First-principles data

compound  space group  system  theory  remark  result
(1 3 1) Zr5N6 surface  C2/m  -  r2SCAN meta-GGA  -  specific surface energy 1.30 J m-2
Heusler ScCu2In  Fm-3m  -  r2SCAN meta-GGA  -  r2SCAN electron-phonon resistivity at 300 K in the lowest-resistivity direction, including any SOC correction 14.18 μΩ·cm
Sr2Bi2O2S3  C2/m  -  r²SCAN+rVV10  -  mean atomic volume 22.4 Å³/atom
copper(I) tetracyanoborate (CuBC4N4)  P-43m  -  Boltzmann equation in the hybrid HSE06  -  avg. phonon linewidth/frequency (300 K, BTE, HSE06) 9.33 %
ordered Mg0.2Zn0.8S  P3m1  -  HSE06 hybrid DFT  -  static εr 8.0
CdMn2SnO6  R3  -  r2SCAN meta-GGA  -  net spin moment 0.80 Bohr magnetons per atom
Hf2ZrN4  C2/m  temperature: 600, bands: hse06, carriers: electrons, doping: 19  AMSET without the carriers' screening of phonons (r²SCAN's bands fitted to HSE06's, with spin-orbit coupling)  -  S (AMSET, ne = 10¹⁹ cm⁻³, T = 600 K) -343 μV/K; n-type PF_max at 600 K calculated with AMSET 6.6 μW/(cm K²); peak n-type thermoelectric power factor S²σ at 600 K along the most favorable axis, from AMSET 13.6 μW/(cm K²); best-to-worst-axis S²σ ratio at 600 K from AMSET, at the electron concentration that maximizes the best-axis S²σ 7.6; zT_max (n-type, 600 K, assumed κ_lat) 0.33
monoclinic vanadium sesquioxide  -  -  Boltzmann equation in the hybrid HSE06  -  relative coherence contribution to the lattice thermal conductivity at 300 K (BTE, HSE06) 1.65 %; avg. phonon linewidth/frequency (300 K, BTE, HSE06) 0.99 %
Mn7Si3O14  P2_1  -  HSE06 hybrid DFT  -  ω_max(Γ) in HSE06 without LO-TO splitting 978 cm-1; HSE06 integrated intensity of the strongest infrared band 1521 km/mol per formula unit; total IR intensity per unit volume (HSE06) 59.62 km/mol per Å³; fraction of the total IR intensity in the strongest line (HSE06) 9 %; position of the strongest IR peak (HSE06) 889 cm-1
Nd6TmS8  Fm-3m  -  r2SCAN meta-GGA  -  mean atomic volume 25.1 Å³/atom
Bi4Te3Se3  R3m  -  r²SCAN's bands fitted to HSE06's (with spin-orbit coupling)  -  HSE06 band gap of the underlying bands, including spin–orbit coupling 0.11 eV
GeSi7  P-43m  gap: HSE06, wavelength: 589, thickness: 500  r2SCAN meta-GGA  -  calculated Kane energy EP of the lowest direct interband transition 0.11 eV
LaIrPO  P4/nmm  (101) surface  r2SCAN meta-GGA  -  E_vac − EF 4.07 eV
BiNiO3  P-1  -  Boltzmann equation in r²SCAN+U  without scattering by spins  r2SCAN+U Boltzmann-transport phonon thermal conductivity anisotropy factor (highest/lowest direction) at T = 300 K 1.47; lattice thermal conductivity along the least conductive direction at 300 K (BTE, r2SCAN+U) 2.65 W/(m·K); average lattice thermal conductivity at 300 K from the Boltzmann transport equation with r2SCAN+U 3.21 W/(m·K); average κ_lat (r2SCAN+U, 300 K, grain size 50 nm) 1.9 W/(m·K)
CuGePSe  R3m  -  r2SCAN meta-GGA  -  formation energy per atom -0.20 eV atom⁻¹
Ti3VC4  Cmmm  -  r²SCAN, for the best-conducting or the mean polarisation  above a zero of ε1 at 1.03 eV that is too damped to count  lowest plasmon energy for the most conductive or the average polarisation 12.22 eV
Ag2InAlSe4  I-4  -  PBEsol, with HSE06's band energies  -  weighted electron mobility μ(m*_DOS/me)^(3/2) 45 cm²/Vs; c-axis electron mobility (tetragonal, trigonal or hexagonal) 850 cm²/Vs
NaAs  P2_12_12_1  -  r²SCAN+rVV10  -  ρ 3.44 g/cm^3; decomposition energy ΔEd (compound minus competing phases) 6 meV atom⁻¹; atomisation energy per atom 2.60 eV atom⁻¹
antimony oxysulfide (Sb2OS2)  P4/nmm  -  HSE06+D3  -  net spin moment 0.00 Bohr magnetons per atom
(11-21) langasite-type Ca3Al3NbSi2O14 surface  -  -  r2SCAN meta-GGA  -  specific surface energy 1.22 J m-2
Magnéli phase tetravanadium heptoxide  -  -  harmonic phonons in HSE06 (with PBEsol+U's Born charges)  -  one-dimensional root-mean-square displacement of oxygen at 298 K (HSE06) 0.069 angstrom; O-projected mean phonon frequency ⟨ω⟩ from HSE06 460 cm-1
LaMoO4  P21/c  temperature: 300, grain: 20  HSE06 hybrid DFT  -  c-axis lattice thermal conductivity at 300 K from the Boltzmann transport equation with HSE06 2.27 W/(m·K)
As3Te2  R-3m  -  r²SCAN+rVV10  -  bulk modulus K 35 GPa
PtSe  P4_2/mmc  temperature: 300  r2SCAN meta-GGA  -  r2SCAN-BTE phonon thermal conductivity at 300 K, maximised over all directions 39.53 W/(m·K); average lattice thermal conductivity κL at 300 K without isotope scattering (Boltzmann transport equation, r2SCAN) 38.82 W/(m·K); Γ_4ph/Γ_total of heat-carrying phonons at 300 K (r2SCAN, BTE) 9.0 %; κ-weighted median phonon MFP (r2SCAN, BTE, 300 K) 176.0 nm; a-axis lattice thermal conductivity at 300 K (r2SCAN, phonon BTE) 39.53 W/(m·K); κ_lat,b (300 K, BTE, r2SCAN) 39.53 W/(m·K)